compound & space group & system & functional & result \\
\hline
YCo4Ni8 & C2/m, monoclinic & neutral V(Co) defect, 26-atom host supercell & HISS & N(E) within ~0.4 eV of EF 0.231 states/eV per atom; spin polarization near the Fermi level -0.53 %; total magnetization of the cell 25.55 μB; largest local magnetic moment (spin contribution) 2.214 μB \\
Ti3MoSi4 & Pmmm, orthorhombic & - & r2SCAN+SOC & N(E) within ~0.4 eV of EF 0.568 states/eV per atom \\
ZrFeCoIn & F-43m, cubic & Ta(Zr) defect, 25% Ta-doped & optB88-vdW & N(E) within ~0.4 eV of EF 0.748 states/eV per atom \\
HfZrC & P3m1, trigonal & N(C) defect, substituted fraction x = 1/9 & OFR2 & N(E) within ~0.4 eV of EF 0.752 states/eV per atom \\
Y2Co3Ge & P63/mmc, hexagonal & neutral V(Y) defect, 36-atom host supercell & v2-sregTM & N(E) within ~0.4 eV of EF 0.839 states/eV per atom; spin polarization near the Fermi level -36.10 %; total magnetization of the cell 16.97 μB; largest local magnetic moment (spin contribution) 1.285 μB \\
Ta4V3Rh & P4/mmm, tetragonal & - & r2SCAN meta-GGA & N(E) within ~0.4 eV of EF 1.078 states/eV per atom \\
V5RhPt4 & P4/mmm, tetragonal & Zn(Pt) defect (site 1 of 2), 12.5% Zn-doped & r2SCAN meta-GGA & N(E) within ~0.4 eV of EF 0.873 states/eV per atom \\
Ba7LaBi2Se4 & P1, triclinic & dopants on mutually distant sites & r2SCAN meta-GGA & N(E) within ~0.4 eV of EF 0.699 states/eV per atom; E_int of the pair (< 0 for attraction) -0.106 eV \\